Task: estimate the HSE12 result for MgIn<sub>2</sub>ZrN<sub>4</sub> (I-42m, #121) (remark: without LO-TO splitting).
Answer: highest zone-center phonon 714 cm⁻¹

Q: What does PET-MAD-S 1.6 (machine-learned potential) give for Ga<sub>2</sub>Al<sub>2</sub>N<sub>3</sub>P (Cmm2, #35) (+1.5% (001) biaxial strain, out-of-plane dimension fixed) (remark: without LO-TO splitting)?
A: The highest zone-center phonon is 609 cm⁻¹.

Task: estimate the rVV10 result for ThOHCl (R-3m) (remark: without LO-TO splitting).
Answer: highest zone-center phonon 1284 cm⁻¹

Task: estimate the LDA result for L12 Ni3Ge (Pm-3m) (+1.6% uniaxial strain along [111]) (remark: without LO-TO splitting).
Answer: highest zone-center phonon 306 cm⁻¹